{"formula": "AgTlK4S4", "sg": "I222", "xc": "DFT-r2SCAN", "shear modulus [GPa]": 8, "Young's modulus [GPa]": 22}
{"formula": "Sr10Ni5O19", "sg": "Immm", "xc": "DFT-r2SCAN", "bulk modulus [GPa]": 122}
{"formula": "FeSrAsO", "sg": "P2_1/m", "xc": "DFT-r2SCAN", "largest atomic moment [μB]": 2.79, "magnetisation [T]": 0.00, "size of the spin polarisation at Fermi level [%]": 0.00, "lead of parallel spins over the best other order [meV per magnetic atom]": -15}
{"formula": "Mn2Rb7I11", "sg": "Cc", "xc": "r2SCAN+U+rVV10", "volume [Å³/atom]": 46}
{"formula": "MoAl2GaTe6", "sg": "C2/m", "xc": "r2SCAN+rVV10", "density [g/cm³]": 5.34, "energy above competing phases [meV/atom]": 93, "cohesive energy [eV/atom]": 3.50}
{"formula": "ZnCr3B", "sg": "P-4m2", "xc": "DFT-r2SCAN", "largest atomic moment [μB]": 2.81, "magnetisation [T]": 0.00, "size of the spin polarisation at Fermi level [%]": 0.00}
{"formula": "V2NiIn5", "sg": "P4/mbm", "xc": "DFT (LDA)", "volume [Å³/atom]": 17}
{"formula": "ScMgNaTeO6", "sg": "P2_1", "xc": "DFT-r2SCAN", "density [g/cm³]": 4.81, "energy above competing phases [meV/atom]": 14, "cohesive energy [eV/atom]": 4.98}
{"formula": "KLi3Ti2F12", "sg": "R-3c", "xc": "DFT-r2SCAN", "volume [Å³/atom]": 15}
{"formula": "rhombohedral Bi2Se3", "sg": "R-3m", "xc": "r2SCAN+D4", "energy of formation [eV/atom]": -0.4, "experiment": "formation enthalpy -33.5 kcal/mol (298 K, high-temperature calorimetry)"}
{"formula": "Hf2Ti2C3", "sg": "C2/m", "case": "(101) surface", "xc": "DFT-r2SCAN", "work function [eV]": 3.5}
{"formula": "CoF4", "sg": "R-3m", "xc": "r2SCAN+U", "remark": "the magnetic order is undecided", "largest atomic moment [μB]": 2.29, "magnetisation [T]": 0.16, "lead of parallel spins over the best other order [meV per magnetic atom]": -12.3}
{"formula": "In2CuSi2N5", "sg": "P2_1", "xc": "DFT-r2SCAN", "net moment [μB/atom]": 0.0}
{"formula": "YPd4Au7", "sg": "P-1", "case": "(221) surface", "xc": "DFT-r2SCAN", "surface energy [J/m2]": 1.1}
{"formula": "Cu3Mn3Ge2", "sg": "P-6m2", "xc": "DFT-r2SCAN", "density [g/cm³]": 7.92, "energy above competing phases [meV/atom]": 79, "cohesive energy [eV/atom]": 3.68, "states at Fermi level [per eV per atom]": 0.36}
{"formula": "CaAl5P3", "sg": "P21/c", "xc": "DFT-r2SCAN", "net moment [μB/atom]": 0.0}
{"formula": "Mo3AlN5", "sg": "P2_1", "xc": "DFT-r2SCAN", "remark": "the magnetic order is undecided", "net moment [μB/atom]": 0.0}
{"formula": "ZnMnCaP2", "sg": "P2_1/m", "case": "(11-1) facet", "xc": "DFT-r2SCAN", "surface energy [J/m2]": 0.6}
{"formula": "ScCoSe", "sg": "Pnma", "xc": "r2SCAN+rVV10", "density [g/cm³]": 6.97, "cohesive energy [eV/atom]": 4.80, "states at Fermi level [per eV per atom]": 0.058}
{"formula": "Fe2NiO4", "sg": "C2/m", "xc": "DFT-HSE06", "volume [Å³/atom]": 10}
{"formula": "CrTeI", "sg": "I4_1md", "xc": "r2SCAN+rVV10", "shear modulus [GPa]": 19, "Young's modulus [GPa]": 48}
{"formula": "RhCoGe", "sg": "Pnma", "xc": "DFT-r2SCAN", "net moment [μB/atom]": 0.5}
{"formula": "CuLa2SiN4", "sg": "P1", "xc": "DFT-r2SCAN", "largest atomic moment [μB]": 0.18, "magnetisation [T]": 0.00, "size of the spin polarisation at Fermi level [%]": 0.00}
{"formula": "GaInCa2ON2", "sg": "Pnma", "xc": "DFT-r2SCAN", "net moment [μB/atom]": 0.0}